Q: What does hybrid DFT (HSE06) give for Mn on La's site in hexagonal La2O3 [P-3m1] (charge -1, spin 5/2, about C3v symmetry)?
A: The net unpaired spin on all lanthanum atoms combined is 0.03 electrons, the net unpaired spin on all manganese atoms combined is 4.66 electrons and the net unpaired spin on all oxygen atoms combined is 0.31 electrons.